Calculated properties

- TiV4W (F-43m), -2% biaxial strain in the (001) plane: HSE06 hybrid DFT average DOS within approximately ±0.2 eV of the Fermi level 1.071 states/eV per atom, strain energy 7.790 meV atom⁻¹, mean in-plane normal stress in the tension-positive convention -5.631 GPa
- GaAu2Zr3 (P4/mmm): HSE06 hybrid DFT E_f -0.53 eV atom⁻¹
- Pt3ZrS8 (P-3m1): r2SCAN meta-GGA harmonic average of the effective mass of holes over crystal directions 1.924 m_e
- Mn2YSi2 (I4/mmm): HSE06 hybrid DFT computed band gap 0.00 eV
- RbMgAuS2 (Cmme): HSE06 hybrid DFT cell volume per atom 26.4 Å³/atom
- Al3GaN3As (P3m1), biaxially strained by -2.4% in the (0001) plane: DFT-LDA (remark: doubtful) strain energy 11.15 meV atom⁻¹
- GaPt2Ti3 (P4/mmm): optB88-vdW lowest zone-centre optic mode frequency (negative when imaginary) 60.31 cm⁻¹
- VHfSe2Te2 (P-3m1): rVV10 lowest zone-centre optic mode frequency (negative when imaginary) 18.05 cm⁻¹
- Cd2MgAsClI2 (Pm): PET-MAD-S 1.6 (machine-learned potential) Voigt–Reuss–Hill shear modulus 7.44 GPa, E_VRH 19.96 GPa, polycrystalline Poisson's ratio ν (Hill average) 0.341, vL (polycrystal) 2.708 km s⁻¹, polycrystalline transverse sound velocity 1.330 km s⁻¹, ΘD (elastic) 136.5 K
- BiLaO2S (P3m1): r2SCAN meta-GGA E_f -2.26 eV atom⁻¹
- Sc4CaSrO8 (F-43m): DFT (PBEsol) vL (polycrystal) 7.224 km s⁻¹, polycrystalline transverse sound velocity 3.413 km s⁻¹, ΘD (elastic) 479.9 K
- Al2B2P3As (P3m1): BEEF-vdW bulk modulus 96 GPa
- Cs2ZnF4 (I4/mmm): PET-MAD-S 1.6 (machine-learned potential) lowest zone-centre optic mode frequency (negative when imaginary) 63.50 cm⁻¹
- WNi3Cd2 (P4/mmm): SevenNet-0 (machine-learned potential) Voigt–Reuss–Hill shear modulus 39.61 GPa, E_VRH 108.6 GPa, elastic stiffness coefficient c11 198.2 GPa, elastic stiffness coefficient c12 112.7 GPa, elastic stiffness coefficient c13 121.4 GPa, elastic stiffness coefficient c33 160.9 GPa
- Ca3TaN3 (Cmcm): SCAN computed Eg^dir 0.981 eV
- AlPdSrSi2 (I-4m2): r²SCAN+rVV10 cell volume per atom 18.5 Å³/atom
- RhAcH6 (R-3m), -3% biaxial strain parallel to (0001), zero out-of-plane strain: HSE06 hybrid DFT computed band gap 3.09 eV
- Ag3ScMg2 (P4/mmm): DFT (PBEsol) average DOS within approximately ±0.4 eV of the Fermi level 0.515 states/eV per atom, maximum zone-centre phonon frequency ω_max of the modelled cell 248.0 cm⁻¹
- Al2RuTi (P-6m2): HSE06 hybrid DFT (remark: doubtful: it includes the strain energy of another functional's geometry) E_f -0.47 eV atom⁻¹
- Ni3Zn2As (R-3m): r2SCAN meta-GGA (remark: doubtful: the average over energy may be far from the value at the Fermi level itself, and can even change the other way) average DOS within approximately ±0.2 eV of the Fermi level 0.537 states/eV per atom
- ordered TiSi0.5Ge0.5 (P2/m): OFR2 average DOS within approximately ±0.2 eV of the Fermi level 0.554 states/eV per atom, average Fermi velocity 3.427 10⁵ m/s
- Ta2TiN (P4/nmm): PET-OMAD-S (machine-learned potential) elastic stiffness coefficient c44 77.24 GPa, polycrystalline Poisson's ratio ν (Hill average) 0.345, vL (polycrystal) 4.765 km s⁻¹, polycrystalline transverse sound velocity 2.318 km s⁻¹, ΘD (elastic) 323.4 K
- Hg2SbI2 (P-1): HSE06+D3(BJ) (remark: without LO-TO splitting) ω_max(Γ) 185 cm⁻¹
- La2GaAl2Ge (P-6m2), +1% biaxial strain in the (0001) plane: SevenNet-0 (machine-learned potential) (remark: without LO-TO splitting) ω_max(Γ) 284 cm⁻¹